{"compound": "IrAl", "space_group": "Pm-3m", "system": "free-standing 2.33 nm thick (110) film, 11 atomic layers, 300 K, current along [001]", "method": "RPBE on rescaled r2SCAN geometries", "remark": "not checked against measurements", "width-normalised Sharvin conductance G_Sh/W [G₀/nm]": 13.6, "area-normalized ballistic conductance [×10¹⁵ S/m²]": 0.446, "(G_bal/A)/(G_bal/A)_bulk": 1.29, "conductivity relative to bulk at the same constant relaxation time": 1.03}